Simulation summary

## GaZn4Mg5 in P4/mmm, No. 123
DFT-r2SCAN results
N(EF): 0.29 per eV per atom